Calculated properties

Q: What does r2SCAN give for the Se_{Cl} defect in ZnAg2Cl4 in I-4 (12.5% Se) (remark: doubtful: the cells may differ in a second way, such as a distortion that only some of them made, so their differences needn't come from the stated change)?
A: The average distance from the impurity site to the 3 nearest atoms is 2.492 Å.

Q: What does r2SCAN give for the Br_{B} defect in AlB2-type NbB2 in P6/mmm (6.25% Br)?
A: The average distance from the impurity site to the 3 nearest atoms is 2.563 Å and the per-atom volume change ΔV/V_0 is 11.54 %.

Task: estimate the r2SCAN result for the Br_{B} defect in alpha-MoB2 (1 in 16).
Answer: average distance from the impurity site to the 3 nearest atoms 2.492 Å and per-atom volume change ΔV/V_0 12.02 %

Task: estimate the r2SCAN result for the As_{P} defect (site 1 of 3) in Co12Y2P7 in P-6 (1 in 14).
Answer: average distance from the impurity site to the 3 nearest atoms 2.199 Å

Task: estimate the HSE06 result for the Ni_{Te} defect (site 5 of 5) in In7Te10 in R32 (1 in 20).
Answer: average distance from the impurity site to the 3 nearest atoms 2.597 Å and per-atom volume change ΔV/V_0 -7.513 %

Task: estimate the r2SCAN result for the F_{Si} defect (site 1 of 3) in orthorhombic BaSi2 (6.25% F).
Answer: average distance from the impurity site to the 3 nearest atoms 2.617 Å and per-atom volume change ΔV/V_0 -2.052 %

Task: estimate the PBEsol result for the Ga_{S} defect (site 2 of 3) in V5S8 in C2/m (12.5% Ga) (remark: doubtful: a label or description may not fit the structure that was computed).
Answer: average distance from the impurity site to the 3 nearest atoms 2.833 Å

Task: estimate the r2SCAN result for the Sb_{Se} defect (next to 2 Mo and 1 W) in a sheet of ordered W0.5Mo0.5SSe (1 in 12) (remark: doubtful: the k-mesh, or the interpolation on it, may be too coarse).
Answer: average distance from the impurity site to the 3 nearest atoms 2.768 Å

Q: What does r2SCAN give for the Sc_{Te} defect in a sheet of Te2As2Se (1 in 24)?
A: The average distance from the impurity site to the 3 nearest atoms is 2.713 Å.